formula & space group & functional & enthalpy of mixing ΔH$_{mix}$ from the I4/mcm end members TlHBr$_2$ and TlHI$_2$ [meV per atom] \\
\hline
Tl$_2$H$_2$IBr$_3$ & Fmm2 & TPSS & 1.744 \\